Computed values

monoclinic HfO2 in P21/c, Os on Hf's site, charge +1, spin 3/2, about C1 symmetry, nucleus: O with 1 Os at 2.05 Å and 3 Hf at 2.18 to 2.33 Å, 2.05 Å from the atom with the most spin by PBEsol on HSE06 geometries => ¹⁷O A_iso -2.85 MHz, electron–nuclear dipolar coupling constant T for ¹⁷O (A∥ = A_iso + 2T) 2.71 MHz, electric quadrupole interaction constant eQV_zz/h of O-17 -3.08 MHz, net unpaired spin inside the atomic Voronoi polyhedron 0.103 electrons
sapphire (Al2O3), osmium atom occupying an aluminum lattice site, charge +3, spin 1, about C1 symmetry, nucleus: O with 3 Al at 1.92 to 2.13 Å and 1 Os at 1.96 Å, 1.96 Å from the atom with the most spin by PBEsol on HSE06 geometries => ¹⁷O A_iso -1.71 MHz, electron–nuclear dipolar coupling constant T for ¹⁷O (A∥ = A_iso + 2T) 3.96 MHz, electric quadrupole interaction constant eQV_zz/h of O-17 -3.16 MHz, net unpaired spin inside the atomic Voronoi polyhedron 0.099 electrons